Computed values

Task: estimate the PET-OMat-S (machine-learned potential) result for Ni3Co3Fe2 (P4mm, #99) (-2.25% uniaxial strain along [110]).
Answer: energy relative to the unstrained cell 4.652 meV/atom and uniaxial stress, positive in tension -6.279 GPa